At the TASK level, Ga2In2YSb5 (Immm, orthorhombic) shows a mean density of states in a window of roughly ±0.2 eV centred on EF of 0.567 states/eV per atom.
According to hybrid DFT (HSE06), ScKSeTe (R3m, rhombohedral) has a mean atomic volume of 29.2 Å^3/atom.
At the DFT (PBEsol) level, Li2Co5Fe (I4/mmm, tetragonal) (on the lattice of FeCo5Zn2) shows a calculated bandgap of 0.00 eV.
According to mBEEF, RuTiSi (Pnma, orthorhombic) (-1.5% biaxial strain in the (001) plane) has a mean density of states in a window of roughly ±0.4 eV centred on EF of 0.448 states/eV per atom.
At the DFT-LDA level, Pt4MoSe10 (C2/m, monoclinic) shows a calculated bandgap of 0.00 eV.
According to hybrid DFT (HSE06), Ir2NbYSb2 (Pmn2_1, orthorhombic) has a formation energy from the elements of -1.02 eV per atom.
According to PET-OMat-S (machine-learned potential), Ga3NP2 (P3m1, trigonal) has a polycrystalline shear modulus in the Voigt-Reuss-Hill approximation of 51.63 GPa, a Hill Young's modulus EH of 129.4 GPa, an elastic stiffness coefficient c11 of 155.1 GPa, an elastic stiffness coefficient c12 of 52.62 GPa, an elastic stiffness coefficient c13 of 44.59 GPa and an elastic stiffness coefficient c33 of 196.7 GPa.
According to hybrid DFT (HSE06), SmKS2 (R-3m, rhombohedral) has a maximum local spin moment of 5.156 Bohr magnetons.
According to DFT (r2SCAN), Fr2NaLiSe2 (P-4m2) (-1.5% uniaxial strain along [100]) has an optical absorption threshold at 10 per micron of 3.573 eV, a reflectance at 589 nm of 14.65 %, a real refractive index (589 nm) of 2.240, an extinction coefficient at 589 nm of 0.000, a real refractive index (193 nm) of 1.579 and an extinction coefficient at 193 nm of 1.273.
According to rVV10, SnHgSeTe (R3m, rhombohedral) has a mean density of states in a window of roughly ±0.2 eV centred on EF of 0.432 states/eV per atom and an average vF of 6.853 10⁵ m/s.
At the vdW-DF2 level, C28H30O2S2 (P-1, triclinic) (at 3 GPa) shows a harmonic mean of the directional hole effective masses of 1.626 m_0.
According to DFT (r2SCAN), HfAg2Cs2Se4 (C222, orthorhombic) has a formation energy from the elements of -1.17 eV per atom.
According to HSE06+D3, COSe (R3m, rhombohedral) (+4.5% biaxial strain in the (10-10) plane) has a minimum optical phonon frequency ω_min at the Γ point (imaginary modes negative) of 63.05 cm^-1.
At the SOGGA level, Bi2Cu4AgNi5 (Cm, monoclinic) (remark: doubtful: it includes the strain energy of another functional's geometry) shows a formation energy from the elements of 0.16 eV per atom.
According to hybrid DFT (HSE06), SrGeF (R-3m) has a calculated bandgap of 1.11 eV.
At the DFT (r2SCAN) level, Sn2Co4Y2La (C2/m, monoclinic) shows a net magnetic moment μ of 0.45 μB/atom.
At the TM level, Hg2PbTe3 (P-3m1, trigonal) (at 1 GPa) shows a mean atomic volume of 28.7 Å^3/atom.
According to MACE-MPA-0 (machine-learned potential), LuCsO2 (R-3m, rhombohedral) has a minimum optical phonon frequency ω_min at the Γ point (imaginary modes negative) of 50.62 cm^-1.
At the SevenNet-0 (machine-learned potential) level, YLaNa2Te4 (P2/m, monoclinic) shows a formation energy from the elements of -1.40 eV per atom.
At the DFT (PBEsol) level, GaZnTa4C2 (P-6m2, hexagonal) shows a mean density of states in a window of roughly ±0.2 eV centred on EF of 0.342 states/eV per atom.
At the DFT (r2SCAN) level, In3BN2As2 (Cm, monoclinic) shows a formation energy from the elements of -0.04 eV per atom.
According to HLE17, Mn2UGe2 (I4/mmm, tetragonal) (+3.6% biaxial strain in the (001) plane) has a mean density of states in a window of roughly ±0.2 eV centred on EF of 0.632 states/eV per atom, a spin polarisation near the Fermi level of -32.41 % and a maximum local spin moment of 3.638 Bohr magnetons.
According to r2SCAN+rVV10, Co3Pt2Al3 (R-3m) (on the lattice of Co3Pt2Ni3) has a net magnetic moment μ of 0.63 μB/atom.
At the hybrid DFT (HSE06) level, Tl3Pu (Pm-3m, cubic) (remark: doubtful: the result may have an error that comes from the set-up or the analysis) shows a maximum local spin moment of 5.408 Bohr magnetons.
At the RPA@r2SCAN level, Nb2VSi2C5 (P3m1, trigonal) shows a formation energy from the elements of 0.12 eV per atom.
According to DFT (PBEsol), SnMn2Se4 (I-42m, tetragonal) (remark: without LO-TO splitting) has a top zone-centre optical mode of 245 cm^-1.
At the DFT (r2SCAN) level, In5Ga2ScN8 (P3m1) shows a harmonic mean of the directional hole effective masses of 0.390 m_0.
According to DFT (PBEsol), CdCsCl2Br (P4/mmm, tetragonal) has a B0 of 34 GPa.
According to PBEsol+SOC, MnCoY (Pmma, orthorhombic) has a mean density of states in a window of roughly ±0.2 eV centred on EF of 1.163 states/eV per atom.
According to PET-OMAD-S (machine-learned potential), Pb3CdS2Se2 (R3m) (-2.25% biaxial strain in the (11-20) plane) has a strain-induced change in total energy of 6.274 meV per atom and an average in-plane stress (tensile positive) of -1.824 GPa.
According to DFT (PBEsol), CdK2H4 (I4/mmm, tetragonal) has a B0 of 25 GPa.
According to DFT (PBEsol), Al3Ni4W (I4/mmm, tetragonal) (on the lattice of WRu4Al3) has a mean density of states in a window of roughly ±0.2 eV centred on EF of 0.595 states/eV per atom.